We ran DFT (r2SCAN) on Eu3InO (space group Pm-3m) (remark: the magnetic order is undecided) and found that its largest atomic moment is 6.65 μB, its magnetisation is 1.96 T, its size of the spin polarisation at Fermi level is 38 % and its lead of parallel spins over the best other order is -1 meV per magnetic atom. We ran DFT (r2SCAN) on AlMn3 (space group Fm-3m) and found that its energy of formation is -0.2 eV/atom. When interstitial N in LaNiGa2 (space group Cmmm) is calculated with DFT (r2SCAN), the binding energy of one added N atom is 1.08 eV, the volume that one added N atom takes up is 3.4 Å³ and the change of the cell's net moment with one N atom added is 0.00 μB. We ran hybrid DFT (HSE06) on Cs3F6Tb (space group Fm-3m) (remark: 4f levels left out) and found that its theoretical least direct gap is 7.75 eV. We ran revTPSS on C3Ta2V2 (space group C2/m) and found that its density is 10.63 g/cm³ and its states at Fermi level is 0.56 per eV per atom. When CdO4Sb2 (space group P4_2/mbc) is calculated with DFT (r2SCAN), the bulk modulus is 43 GPa. We ran DFT (r2SCAN) on Mn3Fe3Ga2 (space group Pmmm) and found that its bulk modulus is 121 GPa. We ran DFT (r2SCAN) on rhombohedral nickel sulphide and found that its net moment is 0.0 μB/atom.